## Al₂ScYN₄ [C2/m], neutral nitrogen monovacancy (V_N) (next to 3 Al, 2 Sc and 1 Y), 32-atom supercell, elemental reference states
SevenNet-l3i5 (machine-learned potential) results
defect formation enthalpy ΔH_f: 4.09 eV

## Sc₅Ge₃ [Fmmm], neutral germanium monovacancy (V_Ge) (9-fold site), Ge-rich limit, 32-atom supercell
LDA results
remark: doubtful: it includes the strain energy of another functional's geometry
defect formation enthalpy ΔH_f: 3.25 eV